compound	space group	system	method	remark	result
diamond cubic Si	Fd-3m	Mn–Au defect pair (Mn_i–Au_Si), charge -1, spin 5/2, about C3v symmetry, nucleus: Mn with 9 Si at 2.50 to 2.76 Å and 1 Au at 2.52 Å, part of the defect and with the most spin	DFT-HSE06	sensitive to the k-mesh	local spin population from Voronoi analysis 4.169 electrons; l = 0 projected spin population in the atom's PAW sphere 0.041 electrons; net p-electron spin within the atom's projector augmented-wave sphere 0.035 electrons; d-orbital spin population in the atom's PAW sphere 3.964 electrons
free-standing (101) slab of tetragonal (P42/nmc) ZrO2 with 6 cation layers	-	indexed on a 3.6 × 3.6 × 5.2 Å cell, with 2 H2O taken up on each face, doped with 1 Sr for Zr and 1 O vacancy per 45 Å² cell, dopants in the outermost cation layer	one-shot HSE06 on r2SCAN+rVV10 orbitals and geometries	not checked against measurements; sensitive to the arrangement of H; the k-mesh can miss a band edge	ionisation potential of the dopant-side surface 6.53 eV; ionization energy at the surface far from the dopants 7.67 eV; electron affinity of the surface near the dopants 0.67 eV; electron affinity of the far surface 1.81 eV; calculated E_gap (counting any surface states) 5.86 eV
a-Ga-Zn-O (cation ratio Ga:Zn = 1:1)	-	O atom (neighbours Ga at 1.81 Å (which has 4 O), Ga at 1.84 Å (4 O), Zn at 2.11 Å (4 O); 3.52 Å from the defect) at an O vacancy (charge +2; the missing O was bonded to 2 Ga and 1 Zn; nearest metals Zn at 2.5 Å, Ga at 2.9 Å, Ga at 2.9 Å, Zn at 2.9 Å and Ga at 3.1 Å)	HSE06 on r2SCAN geometries	such values missed their lab check; a learned potential made the glass; includes a lasting rearrangement of the glass	nuclear quadrupole coupling constant C_Q of ¹⁷O 4.65 MHz; η (EFG) 0.62
wurtzite AlN	-	Li–Ge defect pair (Li_Al–Ge_Al), charge +1, spin 1, about C1 symmetry, nucleus: N with 3 Al at 1.89 to 1.92 Å and 1 Li at 2.17 Å, with the most spin	PBEsol on HSE06 geometries	the ground state is unsure	isotropic hyperfine parameter A_iso of ¹⁴N 6.55 MHz; ¹⁴N anisotropic hyperfine constant b (A∥ = a + 2b) 13.6 MHz; quadrupolar coupling constant C_Q for nitrogen-14 4.30 MHz; local spin population from Voronoi analysis 0.596 electrons